transition-state theory on rev-vdW-DF2//r2SCAN+rVV10 gives MoCl5 adsorbed on a full inhibitor layer of acetylacetone (enol) (bound by Hacac → C5H7O2* + ½ H2; 2.7 per nm²), less one molecule per cell, on Cu(111) (clean surface) (1.48 nm² cell) (remark: not checked against measurements; with estimated vibrations) an Arrhenius E_des for intact molecular desorption at 400 °C of 2.95 eV, a log10 of the molecular desorption rate constant in s⁻¹ at 250 °C of -10.8, a log10 of the molecular desorption rate constant in s⁻¹ at 400 °C of -4.4 and a log10 of the molecular desorption rate constant in s⁻¹ at 550 °C of -0.4.
transition-state theory on r2SCAN+rVV10 predicts that aniline adsorbed on amorphous WO3 with 4.1 OH per nm² (a model of tungsten's native oxide) (1.46 nm² cell) (remark: not checked against measurements; one patch of a glass that a learned potential made) has an Arrhenius E_des for intact molecular desorption at 250 °C of 1.00 eV, a log10(A_des / s⁻¹) for molecular desorption at 250 °C of 17.7, a log10 of the molecular desorption rate constant in s⁻¹ at 150 °C of 5.8, a log10 of the molecular desorption rate constant in s⁻¹ at 250 °C of 8.1, a log10 of the molecular desorption rate constant in s⁻¹ at 350 °C of 9.7 and a log10 of the molecular desorption rate constant in s⁻¹ at 450 °C of 10.7.
transition-state theory on HSE06-D3(BJ)//r2SCAN+rVV10 predicts that dichlorobis(cyclopentadienyl)hafnium adsorbed on a full inhibitor layer of (dimethylamino)trimethylsilane (bound by SiMe3(NMe2) + H* → SiC3H9* + C2H7N; 2.5 per nm²), less one molecule per cell, on amorphous HfO2 with 6.7 OH/nm² (1.19 nm² cell) (remark: not checked against measurements; one patch of a glass that a learned potential made; with estimated vibrations) has an Arrhenius E_des for intact molecular desorption at 250 °C of 1.22 eV, a log10 of the molecular desorption rate constant in s⁻¹ at 150 °C of 3.1, a log10 of the molecular desorption rate constant in s⁻¹ at 250 °C of 5.9 and a log10 of the molecular desorption rate constant in s⁻¹ at 350 °C of 7.8.
transition-state theory on HSE06-D3(BJ)//r2SCAN+rVV10 gives butylamine adsorbed on a-Si3N4 surface bearing 4.3 NH2 groups and 4.3 NH groups per nm² (1.16 nm² cell) (remark: not checked against measurements; one patch of a glass that a learned potential made; the slab has a lower form) an Arrhenius E_des for intact molecular desorption at 250 °C of 0.77 eV, a log10 of the molecular desorption rate constant in s⁻¹ at 150 °C of 9.2, a log10 of the molecular desorption rate constant in s⁻¹ at 250 °C of 11.0, a log10 of the molecular desorption rate constant in s⁻¹ at 350 °C of 12.2 and a log10 of the molecular desorption rate constant in s⁻¹ at 450 °C of 13.0.
transition-state theory on r2SCAN+rVV10 predicts that MoOF4 adsorbed on a full inhibitor layer of bis(dimethylamino)dimethylsilane (bound by SiMe2(NMe2)2 → SiC6H17N2* + ½ H2; 2.0 per nm²), less one molecule per cell, on Mo(110) (clean surface) (1.54 nm² cell) (remark: not checked against measurements; with estimated vibrations) has an Arrhenius E_des for intact molecular desorption at 400 °C of 4.43 eV, a log10(A_des / s⁻¹) for molecular desorption at 400 °C of 17.2, a log10 of the molecular desorption rate constant in s⁻¹ at 250 °C of -25.5, a log10 of the molecular desorption rate constant in s⁻¹ at 400 °C of -16.0 and a log10 of the molecular desorption rate constant in s⁻¹ at 550 °C of -9.9.
transition-state theory on r2SCAN+rVV10 gives HfCl4 adsorbed on a full inhibitor layer of butylphosphonic acid (bound by BuPO3H2 → PC4H10O3* + ½ H2; 5.7 per nm²) on bare Ru(0001) (1.57 nm² cell) (remark: not checked against measurements; the reference layer relaxed to a lower form; with estimated vibrations) an Arrhenius E_des for intact molecular desorption at 250 °C of 0.43 eV, a log10(A_des / s⁻¹) for molecular desorption at 250 °C of 16.5, a log10 of the molecular desorption rate constant in s⁻¹ at 150 °C of 11.4, a log10 of the molecular desorption rate constant in s⁻¹ at 250 °C of 12.4 and a log10 of the molecular desorption rate constant in s⁻¹ at 350 °C of 13.0.
transition-state theory on r2SCAN+rVV10 predicts that AlCl3 adsorbed on a full inhibitor layer of (dimethylamino)trimethylsilane (bound by SiMe3(NMe2) + H* → SiC3H9* + C2H7N; 2.8 per nm²) on amorphous SiO2 with 4.1 OH/nm² (1.45 nm² cell) (remark: not checked against measurements; one patch of a glass that a learned potential made; the slab has a lower form; with estimated vibrations) has an Arrhenius E_des for intact molecular desorption at 250 °C of 0.81 eV, a log10(A_des / s⁻¹) for molecular desorption at 250 °C of 17.5, a log10 of the molecular desorption rate constant in s⁻¹ at 150 °C of 7.8, a log10 of the molecular desorption rate constant in s⁻¹ at 250 °C of 9.7 and a log10 of the molecular desorption rate constant in s⁻¹ at 350 °C of 10.9.
transition-state theory on optB88-vdW//r2SCAN+rVV10 predicts that WF6 adsorbed on a full inhibitor layer of bis(dimethylamino)dimethylsilane (bound by SiMe2(NMe2)2 → SiC4H12N* + C2H6N*; 1.1 per nm²) on bare TiN(100) (1.78 nm² cell) (remark: not checked against measurements; with estimated vibrations) has an Arrhenius E_des for intact molecular desorption at 400 °C of 2.96 eV, a log10 of the molecular desorption rate constant in s⁻¹ at 250 °C of -10.6, a log10 of the molecular desorption rate constant in s⁻¹ at 400 °C of -4.3 and a log10 of the molecular desorption rate constant in s⁻¹ at 550 °C of -0.2.